DFT results

Task: estimate the SCAN result for tetragonal Be$_2$SnGeAs$_4$ (I$\bar{4}$).
Answer: theoretical band gap 0.9 eV

Q: What does rMS-RPBEl give for monoclinic TaNb$_2$Co$_2$Al$_7$ (Cm) (under uniaxial strain of -0.75% in the [010] direction)?
A: The theoretical band gap is 0.0 eV.

Q: What does HSE06 give for SrPbHf2O6 (Imm2)?
A: The theoretical band gap is 4.7 eV.

Task: estimate the r2SCAN result for orthorhombic Y$_3$Cu$_4$Ge$_4$ (Immm).
Answer: theoretical band gap 0.0 eV